First-principles data

RPBE gives Cu (Fm-3m) (in shear on (001) along [110], other stresses relaxed) (remark: past the first instability in r2SCAN) a shear stress based on instantaneous area at a shear strain γ of 17.5% of 7.90 GPa, a shear stress based on instantaneous area at a shear strain γ of 21% of 8.16 GPa, a shear stress based on instantaneous area at a shear strain γ of 22.8% of 8.21 GPa, a shear stress based on instantaneous area at a shear strain γ of 24.5% of 8.17 GPa and a shear stress based on instantaneous area at a shear strain γ of 28% of 7.89 GPa.
rev-vdW-DF2//r2SCAN+rVV10 predicts that the reaction Y-O-H* + HfCl4 → Y-O-HfCl3* + HCl (next cycle's ligand exchange; following O-H* + YCp3 → O-Y(C5H5)2* + CpH and then O-Y(C5H5)2* + H2O → O-Y(C5H5)(OH)* + CpH and then O-Y(C5H5)(OH)* + H2O → O-Y(OH)2* + CpH; the grafted Y is bonded to three O and one OH of the surface) on α-cristobalite SiO2(101) with 4.9 single silanols per nm² (1.63 nm² cell) (remark: r2SCAN+rVV10 missed its lab check on barriers; a surface group had already gained or lost an atom, unlike in the equation; no saddle was found; the starting fragment isn't quite the equation's) has an E_a (relative to the adsorbed state) of 1.72 eV.